Computed values

DFT (r2SCAN) run on La3Ga (Pm-3m), (111) surface finished: work function = 2.99 eV
the study of adsorption in HSE06 (starting from r²SCAN's structures) run on Ta5Ga2Sn (Fmmm), (111) surface finished: adsorption energy of OH by HSE06 = -1.871 eV
r²SCAN+rVV10 run on Ba2MoO5 (Pnma) finished: volume = 15.0 Å³ per atom
DFT (r2SCAN) run on Ti6CN (P-31c) finished: elongation of the equilibrium shape = 1.02, flatness of the equilibrium shape = 1, share of the equilibrium shape on its main form of face = 36 %, mean surface energy of the equilibrium shape = 2.30 J/m², formation energy of a 5 nm particle = -0.519 eV per atom, sphericity of the equilibrium shape = 0.95